DFT results

Ta2N (space group P-31m), B trapped at a vacancy of N, the lowest of the inequivalent N sites by RPBE on rescaled r²SCAN geometries (remark: not checked against measurements; the lowest interstitial has a host atom off its site, which may take a high barrier to reach; in the undisturbed crystal it would dissolve less, bind to vacancies more strongly and perhaps move faster) => log₁₀ cv for 50% B trapping at 100 °C (cv in vacancies per host atom) -27.6, log₁₀ cv for 50% B trapping at 400 °C (cv in vacancies per host atom) -15.2, log₁₀ cv for 50% B trapping at 800 °C (cv in vacancies per host atom) -9.4